DFT results

Compound, Functional, Remark, Result
Zn contact on InGaAs2(110), r2SCAN with HSE06 band edges, this method failed a lab check: a barrier's change between two contacts on one III–V crystal; this method failed a lab check: a barrier's change between two nitrides or other such compounds on Si or Ge, electron barrier 0.07 eV; hole barrier 0.45 eV
pseudobrookite-type Ta3N5(110)–Ru(0001) interface, r2SCAN+rVV10 with HSE06 band edges, -, electron barrier 0.49 eV
VP contact on 4H-SiC(0001), r2SCAN with HSE06 band edges, this method failed its lab check, electron barrier 0.49 eV; hole barrier 2.65 eV
WGe2 contact on AlAs(001), r2SCAN with HSE06 band edges, this method failed a lab check: a barrier's change between two contacts on one III–V crystal; this method failed a lab check: a barrier's change between two nitrides or other such compounds on Si or Ge, electron barrier 0.94 eV; hole barrier 1.06 eV